When interstitial Au in Ge$_4$SeS$_3$ (space group P$\bar{1}$, triclinic) (ordered alloy, chemical potentials referenced to the elemental phases) is calculated with rev-vdW-DF2 with HSE06 band edges (remark: a lower state may be missing; not checked against measurements), the formation energy for E$_F$ in the middle of the band gap is 1.53 eV and the stable charge state q at midgap E$_F$ is 1 e.
We ran r²SCAN with HSE06 band edges on a substitutional Be impurity at the Si site in silicon carbodiimide nitride (space group Aea2, orthorhombic) (μ$_i$ = μ$_i$(pure element) for every species) (remark: not checked against measurements) and found that its formation energy for E$_F$ in the middle of the band gap is 1.64 eV and its stable charge state q at midgap E$_F$ is -2 e.
We ran rev-vdW-DF2 with HSE06 band edges on Er on Mg's site in MgZn3Se4 (space group P-43m) (an ordered alloy, with the pure elements as reservoirs) (remark: the guest's 4f shell is frozen; not checked against measurements) and found that its formation energy for E$_F$ in the middle of the band gap is -0.53 eV and its stable charge state q at midgap E$_F$ is 1 e.
We ran HSE06 on a substitutional Pd impurity at the In site in zincblende indium antimonide (space group F$\bar{4}$3m, cubic) (μ$_i$ = μ$_i$(pure element) for every species) (remark: an unsure finite-size correction; a hybrid suits this metal reservoir poorly; not checked against measurements) and found that its formation energy for E$_F$ in the middle of the band gap is 1.25 eV, its stable charge state q at midgap E$_F$ is 0.00 e and its E$_{form}$ at the VBM (q = 0) is 1.25 eV.
When a substitutional Ba impurity at the Al site in GaAl$_7$N$_8$ (space group Cm, monoclinic) (ordered alloy, Wyckoff position 2a, coordinated by 4 N at an average distance of 1.90 Å, chemical potentials referenced to the elemental phases) is calculated with r²SCAN with HSE06 band edges (remark: not converged with the cell's size; not checked against measurements), the formation energy for E$_F$ in the middle of the band gap is 6.71 eV and the stable charge state q at midgap E$_F$ is -1 e.
When a substitutional Mg impurity at the Al site in InAl$_3$P$_4$ (space group P$\bar{4}$3m, cubic) (ordered alloy, chemical potentials referenced to the elemental phases) is calculated with rev-vdW-DF2 with HSE06 band edges (remark: not checked against measurements), the formation energy for E$_F$ in the middle of the band gap is 0.54 eV and the stable charge state q at midgap E$_F$ is -1 e.
We ran HSE06 on a substitutional Sr impurity at the B site in cubic boron arsenide (μ$_i$ = μ$_i$(pure element) for every species) (remark: not checked against measurements) and found that its formation energy for E$_F$ in the middle of the band gap is 6.06 eV, its stable charge state q at midgap E$_F$ is 0.00 e, its E$_{form}$ at the VBM (q = 0) is 6.06 eV and its E$_{form}$ at the VBM (q = -1) is 6.98 eV.
We ran rev-vdW-DF2 with HSE06 band edges on a substitutional I impurity at the Se site in orthorhombic antimony selenide (4c Wyckoff site, 3 Sb neighbors at an average of 2.76 Å, chemical potentials referenced to the elemental phases (Δμ$_i$ = 0)) (remark: a lower state may be missing; not checked against measurements) and found that its formation energy for E$_F$ in the middle of the band gap is 0.06 eV and its stable charge state q at midgap E$_F$ is 1 e.
When a substitutional Er impurity at the Ti site in cubic perovskite strontium titanate (μ$_i$ = μ$_i$(pure element) for every species) is calculated with HSE06 (remark: a hybrid suits this metal reservoir poorly; the guest's 4f shell is frozen; not checked against measurements), the formation energy for E$_F$ in the middle of the band gap is 2.07 eV, the stable charge state q at midgap E$_F$ is -1 e, the E$_{form}$ at the VBM (q = +1) is 2.54 eV and the E$_{form}$ at the VBM (q = -1) is 3.74 eV.
We ran rev-vdW-DF2 with HSE06 band edges on interstitial Au in MgZnSe$_2$ (space group P$\bar{4}$m2, tetragonal) (ordered alloy, chemical potentials referenced to the elemental phases) (remark: a lower state may be missing; not checked against measurements) and found that its formation energy for E$_F$ in the middle of the band gap is 1.80 eV and its stable charge state q at midgap E$_F$ is 1 e.
When interstitial B in Al$_4$Sb$_3$As (space group P$\bar{4}$3m, cubic) (ordered alloy, chemical potentials referenced to the elemental phases) is calculated with rev-vdW-DF2 with HSE06 band edges (remark: a lower state may be missing; not checked against measurements), the formation energy for E$_F$ in the middle of the band gap is 3.22 eV and the stable charge state q at midgap E$_F$ is 1 e.
We ran HSE06 on interstitial Mg in luzonite Ga3AlAs4 (space group P-43m) (an ordered alloy, with the pure elements as reservoirs) (remark: a lower state may be missing; not checked against measurements) and found that its formation energy for E$_F$ in the middle of the band gap is 1.31 eV, its stable charge state q at midgap E$_F$ is 2 e and its E$_{form}$ at the VBM (q = +2) is -0.36 eV.
When a substitutional Cu impurity at the Ge site in cristobalite-like germanium diselenide (space group I$\bar{4}$2d, tetragonal) (best-case growth conditions for incorporation, μ_Cu = -0.5 eV and μ_Ge = -0.9 eV with the elemental standard states as zero) is calculated with r²SCAN+rVV10 with HSE06 band edges (remark: not checked against measurements), the formation energy for E$_F$ in the middle of the band gap is 1.40 eV.
We ran rev-vdW-DF2 with HSE06 band edges on interstitial Pd in cubic gallium antimonide (μ$_i$ = μ$_i$(pure element) for every species) (remark: an unsure finite-size correction; a lower state may be missing; not checked against measurements) and found that its formation energy for E$_F$ in the middle of the band gap is 0.64 eV and its stable charge state q at midgap E$_F$ is 0.00 e.
When a substitutional Er impurity at the Ta site in LiNbO3-type lithium tantalate (μ$_i$ = μ$_i$(pure element) for every species) is calculated with HSE06 (remark: a hybrid suits this metal reservoir poorly; the guest's 4f shell is frozen; not checked against measurements), the formation energy for E$_F$ in the middle of the band gap is 1.78 eV, the stable charge state q at midgap E$_F$ is -2 e, the E$_{form}$ at the VBM (q = +4) is 0.77 eV, the E$_{form}$ at the VBM (q = +3) is 1.00 eV, the E$_{form}$ at the VBM (q = +2) is 1.91 eV and the E$_{form}$ at the VBM (q = -2) is 7.21 eV.
We ran rev-vdW-DF2 with HSE06 band edges on a substitutional Mg impurity at the Ga site in GaAlSb$_2$ (space group P$\bar{4}$m2, tetragonal) (ordered alloy, chemical potentials referenced to the elemental phases) (remark: not checked against measurements) and found that its formation energy for E$_F$ in the middle of the band gap is 0.02 eV and its stable charge state q at midgap E$_F$ is -1 e.